We ran HSE06+D3(BJ) on a W vacancy (V_W) close to the interface between amorphous HfO<sub>2</sub> and the underlying monolayer WS<sub>2</sub> (3.1 Å into the monolayer WS2 from interface 2, at a site bonded to 6 S) (remark: one site in one model; includes a wider rearrangement of the stack; not converged with the cell's size; this method missed its lab check) and found that its CTL (+3/+2) referenced to the VBM of single-layer WS<sub>2</sub> is 0.35 eV, its thermodynamic (+3/+2) charge-state transition level below the CB minimum of single-layer WS<sub>2</sub> is 1.71 eV, its E(+3/+2) − E<sub>V</sub>, with E<sub>V</sub> of amorphous HfO<sub>2</sub> is 1.71 eV and its CTL (+3/+2) depth below the a-HfO<sub>2</sub> CBM is 3.85 eV.